crystal	space group	case	functional	remark	result
K3OsS4	I4/mmm	-	PBEsol+SOC	-	total magnetic moment per atom 0.07 Bohr magnetons per atom
In4NP2As	Pm	under biaxial strain of -2% in the (100) plane	r2SCAN meta-GGA	-	strain energy 9.689 meV atom⁻¹; avg. in-plane stress (+ = tension) -3.294 GPa
SrPbLa2CoTe2O12	R3	-	DFT (PBEsol)	doubtful: two programs disagree under PBEsol	calculated Eg 0.28 eV
KRb3Li4Te4	I4mm	-0.5% biaxial strain in the (001) plane	N12	-	calculated Eg 2.12 eV